Calculated properties

Pa2CF (R-3m), (0001) surface by r2SCAN+rVV10 → surface energy σ 0.93 J m-2
PtTl (P6/mmm), (10-12) surface by r2SCAN+rVV10 → surface energy σ 1.00 J m-2
(110)-oriented Li₂N₂Ti surface (No. 142) by r2SCAN → surface energy σ 1.15 J m-2
(0001)-oriented Ru₄Sc₂WZr surface (No. 166) by r2SCAN → surface energy σ 2.47 J m-2
(011̄2)-oriented BaCaO₆SrTe surface (No. 146) by r2SCAN → surface energy σ 1.16 J m-2
(112̄3)-oriented Ca₃F₂O₁₂Ta₄ surface (No. 166) by r2SCAN → surface energy σ 1.32 J m-2
(101̄3)-oriented AlC₂W surface (No. 194) by r2SCAN → surface energy σ 1.89 J m-2
Cs2SnSe3 (C2/m), (110) surface by r2SCAN (remark: perhaps lowered by a distortion) → surface energy σ 0.14 J m-2
(0001)-oriented nickelous nitrate surface (No. 147) by r2SCAN+U+rVV10 → surface energy σ 0.19 J m-2
(101̄0)-oriented hexagonal yttrium sulfofluoride surface by r2SCAN+rVV10 → surface energy σ 0.82 J m-2
(111)-oriented ordered Ba₀.₇₅Sr₀.₂₅Te₀.₅Se₀.₅ surface (No. 6) by r2SCAN+rVV10 → surface energy σ 0.41 J m-2
KBaScMoO6 (P63mc), (11-20) surface by r2SCAN → surface energy σ 0.62 J m-2